Simulation summary

The (001) facet of molybdenum germanide MoGe [P213] (9.9 Å film) was studied in GGA-PBEsol, where its work function Φ equals 4.27 eV.

Within vdW-DF-cx, the (11-20) facet of zirconium titanium nitride ZrTiN2 [P-6m2] (6.1 Å film) is found to have a work function Φ of 2.99 eV.

Within r²SCAN, the (001) surface of Cu3Al [Pmmn] (9.1 Å film) is found to have a work function Φ of 4.58 eV.

Within GGA-PBEsol, the (010) facet of tantalum niobium carbide Ta3NbC4 [C2/m] (7.9 Å film) is found to have a work function Φ of 4.05 eV.

Within r²SCAN, the (100) surface of OsS2 [Pnnm] (13.5 Å film) is found to have a work function Φ of 4.93 eV.

The (111) surface of Au [Fm-3m] (11.8 Å film) was studied in r²SCAN, where its work function Φ equals 5.15 eV. Experimentally, it has a work function of 5.3 eV (single crystal, (111) face).

Within GGA-PBEsol, orthorhombic PtSi (001) (5.9 Å film) is found to have a work function Φ of 4.79 eV. When PtSi (Pnma) is measured, the work function is 4.97 eV.

Within DFT-LDA, Li substituting for Cu in a sheet of CuC2N2S2 (1 in 5) is found to have a work function Φ of 5.98 eV.

The (101) facet of calcium cobalt arsenide CaCo2As2 [I4/mmm] (3.7 Å film) was studied in DFT-LDA, where its work function Φ equals 4.75 eV.

Within BLYP, the (110) facet of Fe-Co-Pt compound FeCoPt2 [Pmmm] (4.3 Å film) is found to have a work function Φ of 4.66 eV.

hexagonal Laves phase HfAl2 (10-10) (13.5 Å film) was studied in DFT-LDA, where its work function Φ equals 4.09 eV.

The (100) facet of yttrium aluminum silicide Y2AlSi2 [Immm] (12.2 Å film) was studied in r²SCAN, where its work function Φ equals 3.57 eV.

Within GGA-PBE, Pt2GeSi (010) [P21/m] (5.5 Å film) is found to have a work function Φ of 4.74 eV.

CoPdGeSi (001) [P21] (9.4 Å film) was studied in GGA-PBEsol, where its work function Φ equals 4.66 eV.

Within r²SCAN, the (110) facet of tantalum telluride TaTe4 [P4/mcc] (18.4 Å film) is found to have a work function Φ of 3.94 eV.

The (111) facet of Ir-Sn compound IrSn2 [Fm-3m] (14.7 Å film) was studied in PBE+rVV10L, where its work function Φ equals 4.34 eV.